Calculated properties

When VTiCN (space group R3m) is calculated with HISS (remark: without LO-TO splitting), the highest optical phonon frequency at Γ is 761 1/cm. When Au2GeS3 (space group Cmc21) is calculated with PBEsol (remark: without LO-TO splitting), the highest optical phonon frequency at Γ is 408 1/cm. When ZrTaNb₂N₄ (space group P4mm) is calculated with PBEsol (remark: without LO-TO splitting), the highest optical phonon frequency at Γ is 595 1/cm. We ran PBEsol on InAlP₂ (space group R3m) (remark: without LO-TO splitting) and found that its highest optical phonon frequency at Γ is 437 1/cm. We ran MACE-MPA-0+D3(BJ) (machine-learned potential) on CsI₂ (space group C2/m) (+4.5% shear strain between [010] and [100]) (remark: without LO-TO splitting) and found that its highest optical phonon frequency at Γ is 173 1/cm. We ran Stillinger-Weber (force field) on HgZn₃STe₃ (space group P3m1) (+0.8% biaxial strain in the (10-10) plane) (remark: without LO-TO splitting) and found that its highest optical phonon frequency at Γ is 398 1/cm. When AgYTe2 (space group R3m) is calculated with r2SCAN (remark: without LO-TO splitting), the highest optical phonon frequency at Γ is 212 1/cm. We ran MACE-MPA-0 (machine-learned potential) on ScZrTi₂P₂ (space group I4mm) (remark: without LO-TO splitting) and found that its highest optical phonon frequency at Γ is 327 1/cm. We ran PBEsol on NaRhSe₂ (space group R-3m) (remark: without LO-TO splitting) and found that its highest optical phonon frequency at Γ is 240 1/cm. When Ba₄LiZn₃Ge₄ (space group I-42m) is calculated with PBEsol (remark: without LO-TO splitting), the highest optical phonon frequency at Γ is 356 1/cm. When RaMg₂SeS₂ (space group Immm) is calculated with r2SCAN (remark: without LO-TO splitting), the highest optical phonon frequency at Γ is 306 1/cm. We ran r2SCAN on Li₃PSe₄ (lithium tetraselenophosphate) (space group Pmn2₁) (remark: without LO-TO splitting) and found that its highest optical phonon frequency at Γ is 448 1/cm.